Simulation summary

According to hybrid DFT (HSE06), α-Sr2CuB2O6 has a computed smallest valence-to-conduction band separation at the same k-point of 4.32 eV. At the hybrid DFT (HSE06) level, LuLiO2 in I41/amd shows a computed smallest valence-to-conduction band separation at the same k-point of 5.90 eV. According to hybrid DFT (HSE06), CuGeAsS in R3m has a computed smallest valence-to-conduction band separation at the same k-point of 0.34 eV, a computed band gap in the presence of spin-orbit coupling of 0.34 eV, a ρ_calc of 4.97 g cm⁻³ and a ΔE vs. competing phases of -32 meV/atom. According to DFT (r2SCAN), CsNO2 in P42/ncm has a computed smallest valence-to-conduction band separation at the same k-point of 2.77 eV. At the hybrid DFT (HSE06) level, Mg16Se13S3 in P63/mmc shows a computed smallest valence-to-conduction band separation at the same k-point of 3.50 eV. At the hybrid DFT (HSE06) level, HfB4O8 in Pnma shows a computed smallest valence-to-conduction band separation at the same k-point of 5.84 eV, a ρ_calc of 5.45 g cm⁻³ and a ΔE vs. competing phases of 35 meV/atom. At the hybrid DFT (HSE06) level, GaTeBr in P3m1 shows a computed smallest valence-to-conduction band separation at the same k-point of 2.53 eV. At the DFT (r2SCAN) level, aluminum arsenate in Cmmm shows a computed smallest valence-to-conduction band separation at the same k-point of 2.32 eV. At the hybrid DFT (HSE06) level, BeMgTe2 in Pna21 shows a computed smallest valence-to-conduction band separation at the same k-point of 3.27 eV and a computed band gap in the presence of spin-orbit coupling of 2.99 eV. At the r2SCAN+U level, Cu3BaKO6 in Immm shows a computed smallest valence-to-conduction band separation at the same k-point of 1.45 eV. According to hybrid DFT (HSE06), Sb15IF48 in Cm has a computed smallest valence-to-conduction band separation at the same k-point of 3.99 eV and a computed band gap in the presence of spin-orbit coupling of 3.89 eV. According to hybrid DFT (HSE06), MoB2S4 in P-6 has a computed smallest valence-to-conduction band separation at the same k-point of 2.22 eV and a computed band gap in the presence of spin-orbit coupling of 2.08 eV.